BiSrBS4 (C2/m), -1.2% (100) biaxial strain by PBEsol => calculated band gap 1.36 eV
PtBaSb2 (P2/m) by PBEsol => phonon-limited resistivity at 300 K 37.1 μΩ cm
GaIn2Sc3N6 (P3m1) by rev-vdW-DF2 (remark: doubtful: it includes the strain energy of another functional's geometry) => formation energy -0.97 eV per atom
TiBaLi2O4 (I-42m) by HSE06+BSE => binding energy of the lowest direct exciton 1.618 eV, energy of the lowest bright exciton 4.917 eV, refractive index at 589 nm with excitons 2.022
Ag2Ti (P4/nmm) by HISS => volume 17.4 Å³ per atom
CuHg2SbS4 (I-42m) by PBEsol => lowest optical phonon at the zone centre (negative if imaginary) 28.53 cm⁻¹
Na2KAt3 (P-3m1) by PBEsol (remark: without LO-TO splitting) => highest zone-center phonon 154 cm⁻¹
Ge6SiC (P3m1), -0.75% (0001) biaxial strain by GFN1-xTB (tight binding) (remark: without LO-TO splitting) => highest zone-center phonon 526 cm⁻¹
ordered Ta0.5Nb0.5Bi (Pmm2), (010)-plane biaxial strain: +2%, cell clamped out of plane by PBEsol (remark: without LO-TO splitting) => highest zone-center phonon 199 cm⁻¹
Zn4HgCdS2Te4 (C222) by HSE06 => highest zone-centre vibration of the computed cell 253.6 cm⁻¹, energy of mixing from CdZn2STe2 and HgZn2STe2 in the I-4m2 structure 0.001 meV/atom
V2Ta3N5 (P-6m2) by PBEsol => lowest optical phonon at the zone centre (negative if imaginary) 96.46 cm⁻¹
Mn2CoZn (P4mm), at 5 GPa by HSE06 (remark: doubtful: it relaxed to a cell whose proportions differ from the given one's by over 8%) => lowest optical phonon at the zone centre (negative if imaginary) 158.3 cm⁻¹